Simulation summary

We ran ωB97M-V/C-PCM//B3LYP-D4 on H3O⁺-assisted hydrolysis of WO2(OH)–OWO2OH (a cluster mimicking WO3) at the W–O bond in water (3 further explicit waters, etchant at 1 mol/L, hydrolysis) (remark: this method missed its lab check; probably too high, as the hydronium must stay beside the bond; includes the metal's uptake of water; the metal may hold too few waters; forms with a further bridge, which can be much lower, were left out) and found that its Gibbs free energy of the reactant complex relative to the separated reactants at 25 °C is -12.8 kJ mol⁻¹, its free energy barrier to W–O bond breaking measured from the isolated reactants at 25 °C is 56.0 kJ mol⁻¹ and its G(product complex) − G(separated reactants) at 25 °C is 46.8 kJ mol⁻¹.

When HF-mediated B–N bond scission in the SiBN model cluster B(OH)2-NHSiH3 in water (3 further explicit waters, etchant at 1 mol/L, associative path) is calculated with ωB97M-V/SMD//B3LYP-D4 (remark: this method missed its lab check), the Gibbs free energy of the reactant complex relative to the separated reactants at 25 °C is 20.8 kJ mol⁻¹, the activation free energy ΔG‡ from the isolated reactants to TS1 at 25 °C (H transfer with formation of the B-F bond) is 72.1 kJ mol⁻¹, the free-energy difference at 25 °C (first intermediate, an adduct, minus separated reactants) is 54.3 kJ mol⁻¹, the ΔG(separated reactants → TS2) at 25 °C with 2 H transfers in TS2 is 57.3 kJ mol⁻¹, the Gibbs free energy change from the separated reactants to the second intermediate, an adduct, at 25 °C is -2.6 kJ mol⁻¹ and the free energy at 25 °C of the third activated complex (cleavage of the B-N bond) with the separated reactants taken as zero is 11.4 kJ mol⁻¹.

We ran PBE0-D3(BJ)/SMD//B3LYP-D4 on the aqueous cleavage of the Ge-O bond of Ge(OH)3-OGe(OH)3 (a cluster model of GeO2) by HF2⁻ with NH4⁺ (3 further explicit waters, etchant at 1 mol/L, its parts already together, associative path) (remark: this method missed its lab check) and found that its Gibbs free energy of the reactant complex relative to the separated reactants at 25 °C is 2.8 kJ mol⁻¹, its ΔG‡(TS1) vs. separated reactants (Ge–F formation, 25 °C) is 22.0 kJ mol⁻¹, its free-energy difference at 25 °C (first intermediate, an adduct, minus separated reactants) is 4.8 kJ mol⁻¹, its Gibbs free energy change from the separated reactants to the second intermediate, an adduct, at 25 °C is 6.9 kJ mol⁻¹, its free energy at 25 °C of the third activated complex (cleavage of the Ge-O bond) with the separated reactants taken as zero is 15.1 kJ mol⁻¹ and its G(product complex) − G(separated reactants) at 25 °C is 7.7 kJ mol⁻¹.

We ran PBE0-D3(BJ)/SMD//B3LYP-D4 on aqueous-phase OH⁻ attack cleaving the Si–O linkage of a Si(OH)3-OAs(OH)2 cluster representing arsenic-doped oxide (3 further explicit waters, etchant at 1 mol/L, associative path) (remark: this method missed its lab check) and found that its Gibbs free energy of the reactant complex relative to the separated reactants at 25 °C is -22.6 kJ mol⁻¹, its activation free energy ΔG‡ from the isolated reactants to TS1 at 25 °C (H transfer with formation of the Si-O bond) is 22.8 kJ mol⁻¹, its free energy of the adduct intermediate relative to the isolated reactants at 25 °C is 10.4 kJ mol⁻¹, its Gibbs energy of the Si–O cleavage transition state (TS2) at 25 °C measured from the reactants at infinite separation is 22.5 kJ mol⁻¹ and its G(product complex) − G(separated reactants) at 25 °C is -17.1 kJ mol⁻¹.

We ran ωB97M-V/SMD//B3LYP-D4 on the aqueous cleavage of the Ge-Ge bond of GeH2(GeH3)-GeH3 (a cluster model of germanium) by HF with acetic acid (3 further explicit waters, etchant at 1 mol/L, its parts already together, direct path with no adduct) (remark: this method missed its lab check) and found that its Gibbs free energy of the reactant complex relative to the separated reactants at 25 °C is 26.8 kJ mol⁻¹, its free-energy barrier from the separated reactants for Ge–F bond formation and Ge–Ge bond cleavage with 2 hydrogen transfers at 25 °C is 156.1 kJ mol⁻¹ and its G(product complex) − G(separated reactants) at 25 °C is 29.5 kJ mol⁻¹.

We ran PBE0-D3(BJ)/SMD//B3LYP-D4 on the aqueous cleavage of the Si-F bond of Si(OSiH3)3-F (a cluster model of fluorinated SiO2) by NH3 (3 further explicit waters, etchant at 1 mol/L, associative path) (remark: this method missed its lab check) and found that its Gibbs free energy of the reactant complex relative to the separated reactants at 25 °C is 38.8 kJ mol⁻¹, its ΔG‡(TS1) vs. separated reactants (Si–N formation, 25 °C) is 62.2 kJ mol⁻¹, its free energy of the adduct intermediate relative to the isolated reactants at 25 °C is 30.8 kJ mol⁻¹, its Gibbs energy of the Si–F cleavage transition state (TS2) at 25 °C measured from the reactants at infinite separation is 91.6 kJ mol⁻¹ and its G(product complex) − G(separated reactants) at 25 °C is 63.5 kJ mol⁻¹.

We ran ωB97M-V/SMD//B3LYP-D4 on H2PO4⁻-mediated hydrolysis of the Si–O linkage in the SiO2 model compound Si(OSiH3)2F-OSiH3 under aqueous conditions (3 further explicit waters, etchant at 1 mol/L, associative path) (remark: this method missed its lab check) and found that its Gibbs free energy of the reactant complex relative to the separated reactants at 25 °C is 25.2 kJ mol⁻¹, its ΔG‡(TS1) vs. separated reactants (Si–O formation, 25 °C) is 47.5 kJ mol⁻¹, its free-energy difference at 25 °C (first intermediate, an adduct, minus separated reactants) is 38.6 kJ mol⁻¹, its Gibbs free energy of the second transition state (H transfer) relative to the separated reactants at 25 °C is 40.7 kJ mol⁻¹, its Gibbs free energy change from the separated reactants to the second intermediate, an adduct, at 25 °C is 37.1 kJ mol⁻¹ and its Gibbs free energy of the third intermediate (adduct) relative to the separated reactants at 25 °C is 48.7 kJ mol⁻¹.

When the aqueous cleavage of the Ge-O bond of Ge(OH)3-OSi(OH)3 (a cluster model of SiGe's oxide) by HCl (3 further explicit waters, etchant at 1 mol/L, its parts already together, associative path) is calculated with r²SCAN-D4/SMD//B3LYP-D4 (remark: this method missed its lab check), the Gibbs free energy of the reactant complex relative to the separated reactants at 25 °C is -2.1 kJ mol⁻¹, the ΔG‡(TS1) vs. separated reactants (Ge–Cl formation, 25 °C) is 10.1 kJ mol⁻¹, the free-energy difference at 25 °C (first intermediate, an adduct, minus separated reactants) is 5.8 kJ mol⁻¹, the Gibbs free energy of the second transition state (H transfer) relative to the separated reactants at 25 °C is 11.9 kJ mol⁻¹, the Gibbs free energy change from the separated reactants to the second intermediate, an adduct, at 25 °C is 14.5 kJ mol⁻¹ and the free energy at 25 °C of the third activated complex (cleavage of the Ge-O bond) with the separated reactants taken as zero is 26.9 kJ mol⁻¹.

We ran LC-ωPBE-D3(BJ)/SMD//B3LYP-D4 on Si–N bond cleavage in the silicon nitride cluster model Si(NHSiH3)2F-NHSiH3 by HF with H3PO4 in aqueous solution (3 further explicit waters, etchant at 1 mol/L, its parts already together, associative path) (remark: this method missed its lab check) and found that its Gibbs free energy of the reactant complex relative to the separated reactants at 25 °C is 16.0 kJ mol⁻¹, its activation free energy ΔG‡ from the isolated reactants to TS1 at 25 °C (H transfer with formation of the Si-F bond) is 42.1 kJ mol⁻¹, its free-energy difference at 25 °C (first intermediate, an adduct, minus separated reactants) is -11.7 kJ mol⁻¹, its ΔG(separated reactants → TS2) at 25 °C with 2 H transfers in TS2 is 4.1 kJ mol⁻¹, its Gibbs free energy change from the separated reactants to the second intermediate, an adduct, at 25 °C is -3.3 kJ mol⁻¹ and its relative Gibbs energy of the third transition state (Si-O bond formation, 25 °C, separated reactants = 0) is 11.3 kJ mol⁻¹.

When H3PO4-mediated Si–O bond scission in the SiO2 model cluster Si(OH)3-OSiF3 in water (3 further explicit waters, etchant at 1 mol/L, associative path) is calculated with LC-ωPBE-D3(BJ)/SMD//B3LYP-D4 (remark: this method missed its lab check), the Gibbs free energy of the reactant complex relative to the separated reactants at 25 °C is 15.8 kJ mol⁻¹, the ΔG‡(TS1) vs. separated reactants (Si–O formation, 25 °C) is 59.8 kJ mol⁻¹, the free energy of the adduct intermediate relative to the isolated reactants at 25 °C is 33.8 kJ mol⁻¹, the G(TS2) − G(separated reactants) for Si–O bond breaking with H transfer at 25 °C is 69.1 kJ mol⁻¹ and the G(product complex) − G(separated reactants) at 25 °C is 23.0 kJ mol⁻¹.

When the aqueous cleavage of the Si-O bond of SiH(OH)2-OSiH3 (a cluster model of hydrogen silsesquioxane) by water (helped by H3PO4) (3 further explicit waters, etchant at 1 mol/L, associative path) is calculated with r²SCAN-D4/SMD//B3LYP-D4 (remark: this method missed its lab check), the Gibbs free energy of the reactant complex relative to the separated reactants at 25 °C is 3.7 kJ mol⁻¹, the free-energy difference at 25 °C (first intermediate, an adduct, minus separated reactants) is 53.3 kJ mol⁻¹, the Gibbs free energy change from the separated reactants to the second intermediate, an adduct, at 25 °C is 69.0 kJ mol⁻¹ and the G(product complex) − G(separated reactants) at 25 °C is 25.7 kJ mol⁻¹.

We ran ωB97M-V/SMD//B3LYP-D4 on the aqueous cleavage of the Si-C bond of Si(OH)3-CH2SiH3 (a cluster model of SiC or SiCO) by OH⁻ (3 further explicit waters, etchant at 1 mol/L, associative path) (remark: this method missed its lab check) and found that its Gibbs free energy of the reactant complex relative to the separated reactants at 25 °C is -6.7 kJ mol⁻¹, its ΔG‡(TS1) vs. separated reactants (Si–O formation, 25 °C) is 44.8 kJ mol⁻¹, its free energy of the adduct intermediate relative to the isolated reactants at 25 °C is 29.0 kJ mol⁻¹, its G_rel(TS2) at 25 °C (Si–C bond rupture and H transfer, separated reactants = 0) is 89.8 kJ mol⁻¹ and its G(product complex) − G(separated reactants) at 25 °C is -92.7 kJ mol⁻¹.